Task: estimate the r2SCAN+rVV10 result for a top Sn atom (originally bonded to 5 O and 1 F) carrying 3 SCH3 (the surface has 3 F fewer) on fluorinated rutile SnO2(110) surface with F coverage of 9.3 nm⁻² (1.29 nm² slab cell) (remark: a state may be metastable; sensitive to the slab's thickness).
Answer: Bader charge q of the tin atom 1.88 e, total ligand charge by Bader partitioning -0.75 e, Δz of the Sn atom (positive outward) 2.00 Å, shortest tin–surface bond length 2.11 Å and no. of Sn-surface bonds left 2